PBEsol gives the (110) surface of TaVC2 [P4/mmm] (10.8 Å film) a density of states within about 0.2 eV of the Fermi level of 0.518 states/eV per atom.
PW91 gives a (111) film of Co (about 8 Å thick) a calculated band gap of 0.0 eV.
PW91 gives the (001) surface of rock-salt ScP [Fm-3m] (5.3 Å film) (remark: doubtful) a density of states within about 0.2 eV of the Fermi level of 0.070 states/eV per atom.
PBE predicts that the (110) ScHfCo2 surface [Fm-3m] (film thickness 6.7 Å) has a density of states within about 0.2 eV of the Fermi level of 0.798 states/eV per atom, a largest spin moment on one atom of 0.015 μB and a spin polarisation near the Fermi level of -0.45 %.
LDA gives a thin film exposing the (110) face of PbSe (ca. 13 Å thick, outermost lead exchanged for tin) an ionization potential of 5.2 eV.
SCAN predicts that W2HfTiO8 [Pmmm] (remark: doubtful: it includes the strain energy of another functional's geometry) has a formation energy of -2.7 eV/atom.
GFN1-xTB (tight binding) predicts that a neutral vacancy on the silicon sublattice (site 3 of 3) in NbSi3C4 [P3m1] (32-atom supercell) has a density of states within about 0.4 eV of the Fermi level of 0.606 states/eV per atom.
PBEsol predicts that MgZnAl4O8 [F-43m] has a density of 4.062 g/cm³, a mean distance to the nearest neighbour of 1.924 Å, a lattice constant a of 8.105 Å, a mean distance from Mg to its 4 nearest neighbours of 1.945 Å and a mean distance from Zn to its 4 nearest neighbours of 1.950 Å.
r2SCAN predicts that Zr3Cu4Si2 [P-62m] has a density of states within about 0.4 eV of the Fermi level of 0.356 states/eV per atom.
PBE gives the (001) SnGe2O6 surface [C2/c] (film thickness 10.6 Å) a calculated band gap of 1.2 eV.
vdW-DF-cx gives a two-dimensional structure of LuVS6 [Pm] (N = 2 layers) a density of states within about 0.2 eV of the Fermi level of 0.287 states/eV per atom.
PBEsol predicts that the (110) CaSO4 surface [F-43m] (film thickness 9.0 Å) has a surface energy of 0.4 J/m2.